Relaxed structures from a DFT study of these cases:
- MoCl5 adsorbed on a full inhibitor layer of butanethiol (bound by BuSH → C4H9S* + ½ H2; 5.6 per nm²) on bare Cu(110)
- the reaction [C4H9S]* + MoCl5 → Cl* + [C4H9S]MoCl4 at a full inhibitor layer of butanethiol (bound by BuSH → C4H9S* + ½ H2; 5.6 per nm²) on bare Cu(110)
- MoCl5 adsorbed on a full inhibitor layer of butanethiol (bound by BuSH → C4H9S* + ½ H2; 5.6 per nm²), less one molecule per cell, on bare Cu(110)
- the reaction MoCl5 → MoCl4* + Cl* at a full inhibitor layer of butanethiol (bound by BuSH → C4H9S* + ½ H2; 5.6 per nm²), less one molecule per cell, on bare Cu(110)
- the reaction [C4H9S]* + MoCl5 → Cl* + [C4H9S]MoCl4 at a full inhibitor layer of butanethiol (bound by BuSH → C4H9S* + ½ H2; 5.6 per nm²), less one molecule per cell, on bare Cu(110)
- the reaction MoCl5 → MoCl5* (between the inhibitors) at a full inhibitor layer of butanethiol (bound by BuSH → C4H9S* + ½ H2; 5.6 per nm²), less one molecule per cell, on bare Cu(110)

They can include metastable forms and reference structures, such as a clean host or a free molecule. Learned potentials proposed many of the starting structures, and made any amorphous part.

A slab (C24Cl5Cu72H54MoS6, net moment 1.5 μB), relaxed in r2SCAN+rVV10 with the first 24 atoms held:
162
Lattice="10.07 0 0 0 10.6809 0 0 0 32.5" pbc="T T F"
Cu 1.259 1.78 6
Cu 3.776 1.78 6
Cu 6.294 1.78 6
Cu 8.811 1.78 6
Cu 1.259 5.34 6
Cu 3.776 5.34 6
Cu 6.294 5.34 6
Cu 8.811 5.34 6
Cu 1.259 8.901 6
Cu 3.776 8.901 6
Cu 6.294 8.901 6
Cu 8.811 8.901 6
Cu 0 0 7.259
Cu 2.518 0 7.259
Cu 5.035 0 7.259
Cu 7.552 0 7.259
Cu 0 3.56 7.259
Cu 2.518 3.56 7.259
Cu 5.035 3.56 7.259
Cu 7.552 3.56 7.259
Cu 0 7.121 7.259
Cu 2.518 7.121 7.259
Cu 5.035 7.121 7.259
Cu 7.552 7.121 7.259
Cu 1.259 1.77 8.482
Cu 3.778 1.769 8.471
Cu 6.292 1.77 8.488
Cu 8.812 1.772 8.469
Cu 1.269 5.354 8.486
Cu 3.772 5.362 8.503
Cu 6.301 5.353 8.489
Cu 8.806 5.36 8.499
Cu 1.253 8.898 8.536
Cu 3.781 8.888 8.501
Cu 6.287 8.898 8.533
Cu 8.814 8.889 8.498
Cu 0.006 3.565 9.732
Cu 5.042 3.563 9.741
Cu 2.527 3.573 9.772
Cu 7.557 3.571 9.779
Cu 0.007 7.138 9.803
Cu 2.504 7.132 9.809
Cu 5.043 7.137 9.813
Cu 7.538 7.128 9.805
Cu 2.514 10.655 9.779
Cu 5.033 10.656 9.803
Cu 7.548 10.66 9.777
Cu 10.068 10.661 9.791
Cu 3.779 1.8 10.911
Cu 8.808 1.804 10.908
Cu 1.288 1.799 10.967
Cu 6.317 1.792 10.98
Cu 1.225 5.289 10.977
Cu 3.82 5.321 11.015
Cu 6.26 5.289 10.987
Cu 8.851 5.323 11.008
Cu 3.734 8.885 11.041
Cu 8.764 8.887 11.026
Cu 6.308 8.945 11.158
Cu 1.272 8.952 11.169
Cu 2.564 0.128 12.234
Cu 7.591 0.111 12.232
Cu 0.014 3.479 12.234
Cu 0.01 0.133 12.317
Cu 5.05 3.47 12.252
Cu 2.537 3.578 12.342
Cu 2.543 6.98 12.267
Cu 7.579 6.991 12.264
Cu 0.023 7.097 12.279
Cu 5.062 7.108 12.3
Cu 5.052 0.096 12.352
Cu 7.573 3.595 12.36
S 4.032 1.884 13.59
S 9.025 1.91 13.559
S 0.064 8.918 13.586
S 1.978 5.314 13.71
S 7.005 5.345 13.718
S 5.093 8.886 13.671
H 2.283 8.552 14.516
H 7.305 8.468 14.601
H 4.123 4.986 14.79
H 9.136 5.023 14.829
C 1.334 8.913 14.925
H 0.888 1.643 14.957
H 5.926 1.56 15.031
C 6.369 8.857 15.013
C 3.144 5.32 15.147
C 4.896 1.865 15.239
C 9.924 1.918 15.187
C 8.15 5.352 15.173
H 1.473 9.956 15.228
H 6.537 9.901 15.296
H 9.92 2.954 15.532
H 3.24 6.365 15.452
H 8.236 6.393 15.489
H 4.915 2.9 15.584
H 0.712 7.029 15.713
H 4.145 10.619 15.827
H 9.238 10.652 15.785
H 2.546 3.418 15.941
H 7.505 3.446 15.91
H 5.749 6.995 15.879
C 0.837 8.058 16.071
C 4.224 0.95 16.242
C 9.294 0.985 16.198
C 5.873 8.039 16.193
C 2.605 4.461 16.274
C 7.593 4.476 16.278
H 3.198 1.292 16.422
H 8.26 1.298 16.391
H 9.909 8.402 16.368
H 1.576 4.767 16.494
H 6.573 4.803 16.511
H 4.876 8.393 16.479
H 2.757 7.75 17.005
H 7.799 7.771 17.132
H 1.035 0.643 17.309
H 4.462 4.22 17.345
H 9.452 4.171 17.331
C 1.749 8.073 17.29
H 6.012 0.562 17.373
C 6.795 8.118 17.408
C 0.009 0.978 17.509
C 3.439 4.561 17.549
C 4.993 0.922 17.562
C 8.429 4.501 17.554
H 1.851 9.096 17.668
H 6.914 9.164 17.708
H 3.527 5.613 17.844
H 5.1 1.945 17.94
H 0.095 2.004 17.885
H 8.518 5.529 17.921
H 0.989 6.17 18.002
H 9.37 9.738 18.23
H 7.664 2.603 18.271
H 6.142 6.256 18.312
H 4.213 9.704 18.268
H 2.735 2.703 18.422
C 1.193 7.174 18.38
C 4.325 0.052 18.617
C 9.441 0.094 18.567
C 7.824 3.619 18.638
C 6.275 7.305 18.587
C 2.84 3.757 18.695
H 8.428 0.428 18.806
H 0.245 7.572 18.752
H 3.327 0.423 18.862
H 5.306 7.681 18.926
H 6.856 4.011 18.963
H 1.85 4.133 18.963
H 1.877 7.078 19.223
H 6.96 7.35 19.434
H 4.904 0.026 19.541
H 10.011 0.095 19.495
H 8.466 3.562 19.516
H 3.458 3.813 19.592
Cl 9.437 5.862 20.934
Cl 1.726 9.263 21.111
Cl 8.619 8.906 21.448
Cl 2.349 6.259 22.03
Mo 0.43 7.594 21.967
Cl 0.143 7.677 24.156

A slab (C24Cl5Cu72H54MoS6, net moment 1.7 μB), relaxed in r2SCAN+rVV10 with the first 24 atoms held:
162
Lattice="10.07 0 0 0 10.6809 0 0 0 32.5" pbc="T T F"
Cu 1.259 1.78 6
Cu 3.776 1.78 6
Cu 6.294 1.78 6
Cu 8.811 1.78 6
Cu 1.259 5.34 6
Cu 3.776 5.34 6
Cu 6.294 5.34 6
Cu 8.811 5.34 6
Cu 1.259 8.901 6
Cu 3.776 8.901 6
Cu 6.294 8.901 6
Cu 8.811 8.901 6
Cu 0 0 7.259
Cu 2.518 0 7.259
Cu 5.035 0 7.259
Cu 7.552 0 7.259
Cu 0 3.56 7.259
Cu 2.518 3.56 7.259
Cu 5.035 3.56 7.259
Cu 7.552 3.56 7.259
Cu 0 7.121 7.259
Cu 2.518 7.121 7.259
Cu 5.035 7.121 7.259
Cu 7.552 7.121 7.259
Cu 1.257 1.774 8.49
Cu 3.776 1.771 8.469
Cu 6.291 1.777 8.487
Cu 8.816 1.779 8.478
Cu 1.264 5.349 8.492
Cu 6.301 5.344 8.487
Cu 3.77 5.361 8.505
Cu 8.81 5.352 8.502
Cu 1.25 8.899 8.539
Cu 3.774 8.889 8.5
Cu 6.291 8.9 8.489
Cu 8.816 8.889 8.497
Cu 5.038 3.57 9.741
Cu 2.52 3.577 9.773
Cu 7.561 3.572 9.796
Cu 10.057 3.564 9.758
Cu 0.011 7.129 9.813
Cu 2.501 7.138 9.803
Cu 5.035 7.127 9.796
Cu 7.553 7.108 9.779
Cu 2.509 10.651 9.779
Cu 5.027 10.663 9.791
Cu 7.56 10.674 9.762
Cu 10.066 10.663 9.801
Cu 3.768 1.798 10.899
Cu 1.262 1.797 10.971
Cu 6.319 1.78 10.976
Cu 8.778 1.762 10.954
Cu 1.217 5.292 10.981
Cu 3.812 5.336 11.02
Cu 6.271 5.3 10.986
Cu 8.827 5.355 11.045
Cu 6.297 8.908 10.96
Cu 8.796 8.883 10.998
Cu 3.75 8.887 11.083
Cu 1.274 8.948 11.173
Cu 2.527 0.118 12.229
Cu 5.028 3.467 12.225
Cu 10.043 0.117 12.35
Cu 10.059 3.485 12.252
Cu 2.521 3.572 12.339
Cu 2.546 6.999 12.263
Cu 0.015 7.117 12.315
Cu 7.539 7.09 12.283
Cu 5.057 7.162 12.296
Cu 7.524 10.674 12.287
Cu 4.982 0.108 12.351
Cu 7.547 3.578 12.388
S 3.904 1.86 13.531
S 6.221 9.181 13.496
S 8.947 1.951 13.577
S 6.814 5.365 13.637
S 1.824 5.315 13.653
S 0.084 8.921 13.664
H 2.185 9.719 14.57
H 2.038 7.964 14.689
H 3.929 5.089 14.819
H 5.869 1.802 14.895
C 1.507 8.905 14.852
H 8.781 5.011 15.005
C 4.818 1.977 15.141
H 0.666 1.67 15.155
C 2.913 5.312 15.158
C 7.789 5.413 15.22
C 9.729 2.085 15.264
H 7.803 8.889 15.258
C 6.752 9.19 15.275
H 4.711 3.012 15.465
H 9.824 3.151 15.476
H 7.905 6.466 15.486
H 2.902 6.331 15.55
H 6.701 10.23 15.598
H 5.865 7.282 15.722
H 2.409 3.322 15.783
H 4.391 10.669 15.806
H 8.832 0.31 16.05
H 6.96 3.594 15.978
C 4.317 1.01 16.191
C 2.405 4.337 16.197
C 5.914 8.288 16.155
H 4.882 8.649 16.192
C 8.936 1.363 16.329
C 7.045 4.64 16.291
H 6.02 5.026 16.35
C 1.029 9.048 16.283
H 3.256 1.195 16.395
H 7.924 1.776 16.377
H 1.368 4.581 16.448
H 0.57 10.033 16.405
H 0.255 8.304 16.501
H 3.027 9.477 16.945
H 6.187 0.921 17.235
H 4.286 4.191 17.231
H 2.486 7.843 17.305
C 2.17 8.891 17.286
C 5.148 1.182 17.462
C 3.239 4.398 17.472
H 7.512 7.807 17.523
H 0.586 1.2 17.61
H 8.733 4.372 17.6
C 6.499 8.226 17.566
C 9.599 1.473 17.702
H 5.159 2.243 17.72
C 7.706 4.738 17.66
H 3.205 5.417 17.871
H 7.805 5.788 17.936
H 9.594 2.515 18.034
H 6.622 9.243 17.953
H 5.468 6.405 18.129
H 2.716 2.408 18.15
H 8.957 10.217 18.445
C 2.737 3.431 18.529
Cl 0.504 6.166 18.453
C 5.632 7.412 18.515
H 4.636 10.001 18.461
H 7.027 2.912 18.62
H 4.648 7.867 18.649
C 4.681 0.387 18.669
C 8.927 0.588 18.741
C 1.779 9.33 18.688
H 1.585 10.404 18.724
H 1.723 3.695 18.826
C 6.952 3.992 18.751
H 5.892 4.257 18.764
H 7.879 0.868 18.877
H 3.69 0.701 18.995
H 0.881 8.81 19.018
H 3.364 3.448 19.423
H 2.572 9.113 19.404
H 5.363 0.533 19.51
H 6.095 7.321 19.499
H 9.416 0.673 19.712
H 7.36 4.23 19.732
Cl 9.897 3.868 20.732
Cl 8.898 7.645 20.777
Mo 0.427 6.042 20.883
Cl 2.638 6.498 20.89
Cl 0.32 5.979 23.183

A slab (C24Cl5Cu72H54MoS6, net moment 2.3 μB), relaxed in r2SCAN+rVV10 with the first 24 atoms held:
162
Lattice="10.07 0 0 0 10.6809 0 0 0 32.5" pbc="T T F"
Cu 1.259 1.78 6
Cu 3.776 1.78 6
Cu 6.294 1.78 6
Cu 8.811 1.78 6
Cu 1.259 5.34 6
Cu 3.776 5.34 6
Cu 6.294 5.34 6
Cu 8.811 5.34 6
Cu 1.259 8.901 6
Cu 3.776 8.901 6
Cu 6.294 8.901 6
Cu 8.811 8.901 6
Cu 0 0 7.259
Cu 2.518 0 7.259
Cu 5.035 0 7.259
Cu 7.552 0 7.259
Cu 0 3.56 7.259
Cu 2.518 3.56 7.259
Cu 5.035 3.56 7.259
Cu 7.552 3.56 7.259
Cu 0 7.121 7.259
Cu 2.518 7.121 7.259
Cu 5.035 7.121 7.259
Cu 7.552 7.121 7.259
Cu 1.258 1.794 8.488
Cu 3.781 1.788 8.481
Cu 6.292 1.781 8.495
Cu 8.811 1.776 8.507
Cu 1.258 5.33 8.492
Cu 3.779 5.347 8.497
Cu 6.293 5.343 8.504
Cu 8.806 5.34 8.496
Cu 1.265 8.897 8.468
Cu 3.776 8.9 8.5
Cu 6.293 8.898 8.494
Cu 8.81 8.892 8.481
Cu 0.009 0.008 9.742
Cu 2.513 0.012 9.766
Cu 2.518 3.575 9.789
Cu 5.047 3.576 9.786
Cu 7.553 3.559 9.784
Cu 10.061 3.562 9.791
Cu 0.007 7.098 9.771
Cu 2.515 7.111 9.769
Cu 5.026 7.126 9.816
Cu 7.54 7.114 9.789
Cu 5.04 10.678 9.79
Cu 7.554 10.676 9.792
Cu 3.77 1.761 10.941
Cu 1.242 8.894 10.926
Cu 8.813 8.893 10.949
Cu 1.273 1.806 11.003
Cu 6.312 1.755 11.002
Cu 8.8 1.77 11.03
Cu 1.251 5.332 11.028
Cu 3.783 5.36 10.991
Cu 6.283 5.367 11.042
Cu 8.801 5.354 11.014
Cu 3.779 8.919 10.994
Cu 6.269 8.893 10.991
Cu 7.543 3.547 12.223
Cu 10.04 7.134 12.24
Cu 10.063 10.632 12.205
Cu 5.021 3.479 12.284
Cu 10.059 3.539 12.251
Cu 2.545 3.603 12.341
Cu 2.471 7.194 12.305
Cu 7.552 7.201 12.293
Cu 2.487 10.67 12.274
Cu 4.964 0.125 12.387
Cu 5.048 7.198 12.442
Cu 7.504 10.488 12.388
S 3.751 1.866 13.546
S 3.64 5.632 13.485
S 8.884 1.198 13.629
S 1.703 8.975 13.559
S 5.966 9.194 13.644
Cl 6.827 4.669 14.027
Cl 8.954 7.193 14.311
Cl 0.284 4.204 14.371
H 0.637 0.241 14.891
C 9.957 0.989 15.145
H 3.436 8.347 15.094
H 0.377 1.959 15.216
H 4.886 3.12 15.248
C 2.597 9.04 15.179
H 3.012 10.048 15.22
H 6.983 10.662 15.19
C 4.423 2.133 15.265
C 3.133 5.549 15.273
C 6.625 9.642 15.33
H 5.228 1.405 15.383
H 2.698 4.556 15.368
H 2.314 6.26 15.375
H 7.487 8.989 15.467
Mo 8.588 5.223 15.848
H 2.6 2.767 16.236
H 5.032 5.043 16.168
H 4.691 6.749 16.157
H 2.886 1.048 16.32
C 4.225 5.77 16.294
C 9.226 0.667 16.43
H 8.263 1.173 16.436
C 3.389 2.018 16.367
H 1.383 7.717 16.394
C 1.732 8.755 16.394
H 0.829 9.37 16.366
H 4.805 10.164 16.366
C 5.69 9.542 16.513
H 9.033 10.274 16.504
H 5.351 8.512 16.633
Cl 7.448 3.442 16.888
Cl 7.389 6.765 17.143
S 0.273 5.205 17.33
H 0.165 2.219 17.507
C 10.028 1.151 17.635
H 2.843 10.096 17.647
H 6.692 0.36 17.689
H 0.93 0.649 17.651
C 4.065 2.2 17.727
H 4.621 3.14 17.718
C 3.627 5.639 17.697
H 3.43 8.458 17.687
C 2.514 9.053 17.672
H 3.092 4.688 17.756
H 2.856 6.402 17.83
H 7.372 9.436 17.837
C 6.428 9.983 17.781
H 4.823 1.423 17.854
H 5.43 4.98 18.715
H 2.295 2.905 18.777
C 4.639 5.725 18.828
H 5.13 6.698 18.847
C 3.102 2.178 18.907
H 9.456 6.737 18.921
C 1.727 8.8 18.946
H 0.776 9.334 18.94
C 9.311 0.937 18.961
H 2.636 1.197 19.03
H 8.397 1.534 19.002
C 9.882 5.738 19.012
H 1.508 7.739 19.061
C 5.655 9.757 19.072
H 4.7 10.286 19.08
H 9.031 10.572 19.108
H 8.006 4.718 19.188
H 5.447 8.696 19.225
H 0.765 5.805 19.548
C 8.939 4.801 19.748
H 9.945 1.233 19.801
H 3.625 2.414 19.835
H 9.378 3.799 19.78
H 4.151 5.57 19.794
H 2.29 9.121 19.825
H 6.235 10.107 19.929
H 6.942 6.518 20.619
H 8.436 7.434 20.789
C 8.644 5.293 21.166
C 7.862 6.602 21.203
H 8.071 4.518 21.682
H 9.582 5.403 21.722
H 7.591 6.87 22.226

A slab (C20ClCu72H45S5), relaxed in r2SCAN+rVV10 with the first 24 atoms held:
143
Lattice="10.07 0 0 0 10.6809 0 0 0 32.5" pbc="T T F"
Cu 1.259 1.78 6
Cu 3.776 1.78 6
Cu 6.294 1.78 6
Cu 8.811 1.78 6
Cu 1.259 5.34 6
Cu 3.776 5.34 6
Cu 6.294 5.34 6
Cu 8.811 5.34 6
Cu 1.259 8.901 6
Cu 3.776 8.901 6
Cu 6.294 8.901 6
Cu 8.811 8.901 6
Cu 0 0 7.259
Cu 2.518 0 7.259
Cu 5.035 0 7.259
Cu 7.552 0 7.259
Cu 0 3.56 7.259
Cu 2.518 3.56 7.259
Cu 5.035 3.56 7.259
Cu 7.552 3.56 7.259
Cu 0 7.121 7.259
Cu 2.518 7.121 7.259
Cu 5.035 7.121 7.259
Cu 7.552 7.121 7.259
Cu 1.25 1.769 8.516
Cu 3.782 1.772 8.491
Cu 6.291 1.771 8.511
Cu 8.82 1.776 8.498
Cu 1.255 5.342 8.49
Cu 3.777 5.339 8.489
Cu 6.292 5.338 8.458
Cu 8.811 5.34 8.482
Cu 1.263 8.908 8.494
Cu 3.769 8.909 8.51
Cu 6.302 8.914 8.491
Cu 8.809 8.907 8.511
Cu 2.514 3.55 9.74
Cu 5.037 0.009 9.793
Cu 7.561 0.002 9.808
Cu 10.052 0.006 9.799
Cu 5.033 3.543 9.793
Cu 7.559 3.547 9.755
Cu 0.004 3.555 9.804
Cu 0.004 7.118 9.777
Cu 2.521 7.129 9.778
Cu 5.028 7.13 9.754
Cu 7.559 7.14 9.772
Cu 2.512 10.674 9.79
Cu 6.294 5.341 10.869
Cu 3.748 1.776 11.002
Cu 8.765 1.824 11.045
Cu 1.293 5.335 10.998
Cu 3.769 5.334 11.011
Cu 8.822 5.351 10.959
Cu 1.2 8.89 10.991
Cu 6.261 8.899 10.996
Cu 1.273 1.786 11.058
Cu 6.329 1.795 11.061
Cu 8.839 8.848 11.079
Cu 3.838 8.89 11.055
Cu 2.531 3.583 12.151
Cu 7.525 3.696 12.231
Cu 5.054 7.013 12.239
Cu 2.543 10.593 12.248
Cu 0.017 0.061 12.264
Cu 5.066 0.086 12.28
Cu 0.029 7.012 12.272
Cu 7.543 7.118 12.317
Cu 2.559 7.161 12.251
Cu 7.582 10.593 12.273
Cu 5.015 3.546 12.366
Cu 10.064 3.596 12.357
S 6.297 5.38 13.457
S 9.915 1.747 13.749
S 2.391 8.88 13.711
S 4.895 1.758 13.808
S 7.411 8.917 13.776
Cl 0.086 5.458 13.968
H 7.127 1.148 14.544
H 1.918 2.73 14.521
H 1.95 0.968 14.651
H 6.816 2.869 14.739
H 9.6 9.455 14.687
C 1.336 1.855 14.831
C 6.388 1.874 14.889
H 4.358 8.096 14.901
H 4.232 9.858 14.932
H 9.153 7.771 14.976
C 8.786 8.799 15.006
C 3.667 8.929 15.048
C 6.537 5.614 15.277
H 6.828 6.662 15.384
H 7.39 4.991 15.558
H 4.472 5.953 15.751
H 4.96 4.277 15.874
C 5.291 5.301 16.08
C 6.032 1.649 16.347
C 0.939 1.965 16.29
H 0.311 2.852 16.43
C 2.961 8.869 16.39
C 8.297 9.164 16.395
H 2.227 9.682 16.43
H 7.97 10.209 16.401
H 5.787 0.591 16.498
H 2.383 7.939 16.459
H 0.323 1.099 16.565
H 5.127 2.211 16.6
H 7.412 8.566 16.65
H 2.777 2.89 16.89
H 2.779 1.148 17.051
H 8.057 1.478 17.079
H 7.43 3.103 17.088
C 2.159 2.04 17.2
H 0.202 9.516 17.161
C 7.156 2.062 17.292
H 9.68 7.896 17.445
C 9.38 8.951 17.448
H 4.487 9.911 17.489
C 5.532 5.489 17.576
H 4.629 8.168 17.554
C 3.905 8.988 17.579
H 5.921 6.498 17.751
H 6.319 4.804 17.907
H 3.465 5.921 18.064
H 3.92 4.237 18.304
C 4.273 5.266 18.401
C 1.781 2.174 18.669
C 6.756 1.903 18.752
H 1.234 3.103 18.848
C 8.94 9.368 18.843
C 3.154 8.987 18.904
H 8.697 10.433 18.873
H 6.486 0.867 18.972
H 1.137 1.347 18.982
H 5.887 2.525 18.986
H 2.562 8.075 19.021
H 2.465 9.834 18.957
H 8.048 8.818 19.157
H 2.661 2.173 19.315
H 7.564 2.189 19.428
H 4.445 5.462 19.461
H 9.722 9.183 19.582
H 3.835 9.056 19.754

A slab (C20Cl5Cu72H45MoS5, net moment 1.8 μB), relaxed in r2SCAN+rVV10 with the first 24 atoms held:
148
Lattice="10.07 0 0 0 10.6809 0 0 0 27.5" pbc="T T F"
Cu 1.259 1.78 6
Cu 3.776 1.78 6
Cu 6.294 1.78 6
Cu 8.811 1.78 6
Cu 1.259 5.34 6
Cu 3.776 5.34 6
Cu 6.294 5.34 6
Cu 8.811 5.34 6
Cu 1.259 8.901 6
Cu 3.776 8.901 6
Cu 6.294 8.901 6
Cu 8.811 8.901 6
Cu 0 0 7.259
Cu 2.518 0 7.259
Cu 5.035 0 7.259
Cu 7.552 0 7.259
Cu 0 3.56 7.259
Cu 2.518 3.56 7.259
Cu 5.035 3.56 7.259
Cu 7.552 3.56 7.259
Cu 0 7.121 7.259
Cu 2.518 7.121 7.259
Cu 5.035 7.121 7.259
Cu 7.552 7.121 7.259
Cu 1.258 1.771 8.502
Cu 3.775 1.767 8.5
Cu 6.299 1.77 8.496
Cu 8.81 1.764 8.483
Cu 1.259 5.344 8.487
Cu 6.3 5.344 8.486
Cu 8.803 5.35 8.507
Cu 3.776 5.352 8.457
Cu 1.249 8.901 8.522
Cu 3.781 8.899 8.499
Cu 6.293 8.913 8.538
Cu 8.812 8.908 8.502
Cu 0.005 3.549 9.744
Cu 5.04 3.543 9.747
Cu 2.521 3.559 9.754
Cu 7.562 3.553 9.786
Cu 2.491 7.127 9.77
Cu 7.554 7.136 9.799
Cu 10.06 7.129 9.79
Cu 5.063 7.156 9.79
Cu 0.006 10.668 9.794
Cu 2.52 10.674 9.768
Cu 5.035 10.68 9.802
Cu 7.523 10.671 9.809
Cu 3.811 5.362 10.847
Cu 8.807 1.782 10.927
Cu 6.303 5.315 10.942
Cu 1.312 1.797 11.031
Cu 1.203 5.299 11.006
Cu 8.853 5.31 11.034
Cu 3.75 8.864 11.01
Cu 8.766 8.898 11.03
Cu 3.8 1.818 11.074
Cu 6.269 1.857 11.071
Cu 1.277 8.907 11.104
Cu 6.312 8.862 11.195
Cu 2.564 0.042 12.176
Cu 10.067 3.45 12.243
Cu 2.502 3.645 12.242
Cu 2.516 6.984 12.231
Cu 0.025 0.04 12.322
Cu 5.056 0.044 12.253
Cu 7.576 0.119 12.273
Cu 4.999 3.662 12.271
Cu 7.591 6.973 12.277
Cu 0.032 7.116 12.262
Cu 7.546 3.603 12.391
Cu 5.031 7.017 12.375
S 3.681 5.329 13.434
S 8.935 1.79 13.512
S 5.265 8.947 13.593
S 0.142 8.849 13.673
S 7.29 5.357 13.811
H 4.711 2.765 14.249
H 2.478 8.702 14.368
H 7.481 8.484 14.458
H 3.007 1.045 14.557
H 9.537 4.884 14.593
H 0.838 1.511 14.842
C 1.535 8.907 14.884
C 6.603 8.991 14.868
C 8.67 5.385 15.04
H 6.858 10.047 15.011
C 9.881 1.754 15.121
H 2.329 3.472 15.052
H 8.934 6.437 15.172
H 1.566 9.937 15.245
H 4.517 0.447 15.25
C 4.308 2.612 15.271
C 3.733 5.078 15.272
C 3.744 1.208 15.357
H 9.862 2.781 15.489
C 3.267 3.674 15.591
H 4.769 5.246 15.575
H 3.097 5.848 15.702
H 1.251 6.921 15.654
H 9.296 10.459 15.742
H 5.159 2.736 15.946
H 5.766 7.346 15.965
C 1.301 7.949 16.037
C 9.336 0.793 16.154
H 7.943 3.713 16.197
C 6.135 8.36 16.163
H 3.247 1.038 16.317
H 8.314 1.075 16.423
C 8.248 4.756 16.354
H 0.324 8.156 16.489
H 3.368 7.892 16.623
H 5.298 8.937 16.57
H 3.032 3.631 16.66
H 7.358 5.266 16.737
H 8.07 7.681 16.816
H 0.196 4.335 17.009
H 1.193 0.59 17.101
C 2.396 8.079 17.093
C 7.258 8.314 17.195
H 7.672 9.319 17.305
C 0.166 0.843 17.39
C 9.365 4.834 17.395
H 9.647 5.884 17.533
H 2.433 9.114 17.452
H 0.212 1.876 17.745
Cl 6.049 0.974 17.834
H 2.216 6.091 17.97
H 9.8 9.569 18.233
C 2.204 7.142 18.276
H 6.351 6.808 18.474
C 6.78 7.811 18.549
C 9.801 10.62 18.533
H 8.628 3.198 18.617
Cl 5.32 4.062 18.588
C 8.966 4.231 18.734
H 1.252 7.334 18.777
H 8.796 0.189 18.879
H 2.998 7.28 19.011
H 6.015 8.477 18.957
Cl 2.49 2.627 19.09
H 8.138 4.785 19.179
H 7.602 7.769 19.267
H 0.419 0.042 19.374
Mo 4.631 1.909 19.369
H 9.802 4.239 19.435
Cl 3.785 10.426 19.767
Cl 5.519 2.187 21.388

A slab (C20Cl5Cu72H45MoS5, net moment 1.9 μB), relaxed in r2SCAN+rVV10 with the first 24 atoms held:
148
Lattice="10.07 0 0 0 10.6809 0 0 0 27.5" pbc="T T F"
Cu 1.259 1.78 6
Cu 3.776 1.78 6
Cu 6.294 1.78 6
Cu 8.811 1.78 6
Cu 1.259 5.34 6
Cu 3.776 5.34 6
Cu 6.294 5.34 6
Cu 8.811 5.34 6
Cu 1.259 8.901 6
Cu 3.776 8.901 6
Cu 6.294 8.901 6
Cu 8.811 8.901 6
Cu 0 0 7.259
Cu 2.518 0 7.259
Cu 5.035 0 7.259
Cu 7.552 0 7.259
Cu 0 3.56 7.259
Cu 2.518 3.56 7.259
Cu 5.035 3.56 7.259
Cu 7.552 3.56 7.259
Cu 0 7.121 7.259
Cu 2.518 7.121 7.259
Cu 5.035 7.121 7.259
Cu 7.552 7.121 7.259
Cu 1.257 1.782 8.508
Cu 3.781 1.774 8.511
Cu 6.295 1.791 8.517
Cu 8.811 1.777 8.498
Cu 1.256 5.322 8.495
Cu 3.775 5.331 8.48
Cu 6.296 5.322 8.493
Cu 8.812 5.331 8.48
Cu 1.256 8.912 8.463
Cu 3.777 8.91 8.484
Cu 6.294 8.913 8.463
Cu 8.811 8.92 8.493
Cu 2.5 7.114 9.745
Cu 5.052 7.119 9.75
Cu 0.009 0.02 9.802
Cu 2.518 0.013 9.782
Cu 5.044 0.02 9.787
Cu 7.537 0.022 9.811
Cu 0.003 3.541 9.793
Cu 2.525 3.54 9.769
Cu 5.024 3.546 9.799
Cu 7.548 3.559 9.798
Cu 7.567 7.111 9.758
Cu 10.065 7.119 9.769
Cu 3.773 5.42 10.918
Cu 1.25 8.856 10.909
Cu 3.785 8.852 10.947
Cu 6.341 8.862 10.902
Cu 8.777 1.765 10.977
Cu 1.217 5.355 11.011
Cu 6.295 5.373 10.993
Cu 8.834 5.371 10.951
Cu 8.815 8.898 10.99
Cu 3.788 1.725 11.142
Cu 1.307 1.78 11.083
Cu 6.269 1.826 11.134
Cu 2.514 3.666 12.19
Cu 2.56 10.523 12.24
Cu 5.093 10.534 12.238
Cu 10.052 3.518 12.288
Cu 5.009 3.67 12.261
Cu 7.545 3.673 12.315
Cu 2.518 7.114 12.341
Cu 7.546 7.149 12.341
Cu 5.061 7.214 12.332
Cu 10.056 7.145 12.383
Cu 0.088 10.554 12.356
Cu 7.594 10.668 12.398
S 9.133 1.59 13.457
S 3.758 5.384 13.453
S 1.288 8.831 13.546
S 8.519 5.472 13.591
S 6.324 8.948 13.562
H 4.579 2.671 14.141
H 2.708 0.897 14.325
H 2.084 3.169 14.371
H 4.34 0.338 14.704
C 3.544 1.014 15.032
C 4 2.462 15.062
C 3.112 4.888 15.133
C 2.814 3.405 15.174
H 4.073 8.194 15.212
C 9.26 1.791 15.298
H 6.022 4.918 15.275
H 2.208 5.474 15.302
C 8.053 5.625 15.384
C 6.063 8.978 15.402
C 1.191 9.106 15.385
H 9.192 2.866 15.479
H 7.785 6.673 15.52
H 9.271 8.348 15.542
H 0.959 10.167 15.493
H 7.199 1.273 15.567
H 0.192 1.478 15.597
H 7.189 3.67 15.67
H 5.261 7.021 15.742
H 5.855 10.018 15.652
H 2.192 8.937 15.784
H 8.321 10.626 15.836
H 4.693 2.627 15.891
C 6.932 4.72 15.853
H 3.865 5.185 15.863
H 8.967 5.425 15.947
C 4.948 8.064 15.862
H 7.017 8.713 15.861
H 3.191 0.688 16.012
C 8.173 1.018 16.01
H 0.44 7.189 16.011
H 2.278 3.213 16.11
C 0.156 8.246 16.072
H 2.707 7.21 17.264
C 4.572 8.344 17.318
C 6.716 4.952 17.353
H 4.15 9.354 17.386
C 8.154 1.321 17.504
Cl 0.597 4.455 17.55
H 6.448 6.003 17.513
C 10.065 8.659 17.536
H 8.014 2.395 17.647
H 4.669 4.215 17.603
H 9.778 9.715 17.577
H 6.089 0.72 17.844
H 8.06 7.87 17.817
H 9.137 1.1 17.928
H 5.917 3.001 17.878
H 7.676 4.811 17.861
C 3.598 7.324 17.889
H 5.48 8.361 17.931
C 5.672 4.057 18.005
H 4.058 6.338 17.973
H 0.965 8.595 18.038
Cl 1.796 1.444 18.185
H 7.279 10.145 18.199
C 7.088 0.538 18.254
H 9.349 6.757 18.29
C 9.049 7.807 18.283
H 3.265 7.609 18.888
H 5.623 4.252 19.077
H 7.07 0.819 19.308
H 8.947 8.136 19.318
Mo 1.065 3.124 19.582
Cl 8.978 3.482 20.173
Cl 2.57 4.675 20.197
Cl 1.426 1.765 21.419
